First-principles data

r2SCAN meta-GGA gives an extra Ag atom in amorphous Si4O5N2 (charge 0, mean over cells) (remark: a learned potential made the glass; charge or spin leaves the guest in some cells) an atoms-in-molecules charge of Ag in the pre-migration state of 0.49 e, a M_tot at the migration IS of 1 μB, a distance from Ag to its nearest atom at the start of migration of 2.16 Å and a network deformation energy of the glass in the initial configuration of the diffusion hop of 2.55 eV.

r2SCAN meta-GGA predicts that Ag migration by the interstitial mechanism in Ni2Si (Pnma) (axes b < a < c) has a Bader charge of Ag in the lowest-energy configuration of -0.07 e, a magnetic moment of Ag in the lowest-energy state of 0 μB, a relaxation volume in the lowest-energy state of 25.4 Å^3, a d_min(Ag-Si) in the lowest-energy configuration of 2.49 Å and a d_min(Ag-Ni) in the lowest-energy configuration of 2.64 Å.